Computed values

PtSi [Pm3̄m, no. 221]; PBEsol; density of states within about 0.2 eV of the Fermi level 0.327 states/eV per atom; mean Fermi velocity 9.716 10⁵ m/s
W₂SiGe₃ [Amm2, no. 38]; PBE+SOC; density of states within about 0.2 eV of the Fermi level 0.235 states/eV per atom
TaNbP₂ [Pmm2, no. 25], -1% strain applied along the [100] axis; LDA; density of states within about 0.2 eV of the Fermi level 0.179 states/eV per atom; energy relative to the unstrained cell 1.141 meV/atom; uniaxial stress, positive in tension -2.341 GPa
hexagonal WC, constrained to the WN lattice; PBEsol; density of states within about 0.2 eV of the Fermi level 0.131 states/eV per atom
LuFeTe₃ [Pm3̄m, no. 221], constrained to the LaFeTe₃ lattice; AM05; density of states within about 0.2 eV of the Fermi level 1.304 states/eV per atom; spin polarisation near the Fermi level -53.22 %; largest spin moment on one atom 2.529 μB
TaMoS2Se2 [P-6m2], +1.2% biaxial strain in the (0001) plane; PBE+D3(BJ); density of states within about 0.2 eV of the Fermi level 0.451 states/eV per atom; energy relative to the unstrained cell 4.089 meV/atom; mean in-plane stress, positive in tension 2.778 GPa
CeAu₄Si₂ [Cmmm, no. 65], under biaxial strain of +3% in the (100) plane; PW91 (remark: doubtful); density of states within about 0.2 eV of the Fermi level 1.100 states/eV per atom
Hf5C2N3 [R-3m]; PW91; density of states within about 0.2 eV of the Fermi level 0.226 states/eV per atom
Ru₂Al₃ [I4/mmm, no. 139]; RPBE (remark: doubtful); density of states within about 0.2 eV of the Fermi level 0.280 states/eV per atom
PdPtSe₂ [C2/m, no. 12]; LDA; density of states within about 0.2 eV of the Fermi level 0.561 states/eV per atom
Si₃C [R3m, no. 160], under uniaxial strain of -4.5% in the [11̄00] direction, other dimensions fixed; LDA; density of states within about 0.2 eV of the Fermi level 0.222 states/eV per atom; mean Fermi velocity 8.638 10⁵ m/s; energy relative to the unstrained cell 15.45 meV/atom; uniaxial stress, positive in tension -8.693 GPa
HfTe₂ [P3̄m1, no. 164], +1.2% strain applied along the [0001] axis; PBE+D3(BJ); density of states within about 0.2 eV of the Fermi level 0.300 states/eV per atom; mean Fermi velocity 5.135 10⁵ m/s; energy relative to the unstrained cell 0.612 meV/atom; uniaxial stress, positive in tension 0.576 GPa